Simulation summary

* slab of Si(111) whose top-layer atoms are each capped with one H, etch step (*Si)3Si• + BCl3(g) → (*Si)3SiCl + BCl2(g) (the dangling bond taking Cl from BCl3), 1.15 nm² cell: HSE06-D3(BJ)//r2SCAN+rVV10 (remark: this method missed its lab check on barriers; a state is metallic, and so sensitive to the k-mesh; its electronic state is in doubt; semilocal DFT tends to lower or remove radicals' barriers) activation barrier (from the adsorbed state) 1.02 eV, overall barrier (largest rise from any state to a later one, desorption included) 1.19 eV
* Si(001)-(2×1):H surface with SB steps of the rebonded type, bare only at the reaction site, reaction CH3* + H* → CH4(g) (recombinative desorption) at two neighbouring rebonded atoms at a step's foot (Ge-CH3 and Ge-H), 4.73 nm² cell: HSE06-D3(BJ)//r2SCAN+rVV10 with a ωB97M-V cluster correction (remark: r2SCAN+rVV10 missed its lab check on barriers; a state with two lone dangling bonds may have a lower, spin-polarized form) activation barrier 2.83 eV